{"formula": "the reaction SiH3CH3* → SiH2CH3* + H* on Co/Si-terminated CoSi(100) precovered with 3.4 CH2CHCH2 per nm²", "case": "1.17 nm² cell", "xc": "rev-vdW-DF2", "remark": "the barrier may be too high, as the path starts above the reactants' lowest state; the layer rearranges into a higher form than its reference, and a lower one may exist", "Si-H distance in the transition state (breaking bond) [Å]": 2.57, "magnitude of the transition state's imaginary frequency (rigid slab) [cm-1]": 427, "net Bader charge on the adsorbate in the transition state [e]": -0.24, "zero-point correction to the forward barrier [eV]": -0.08}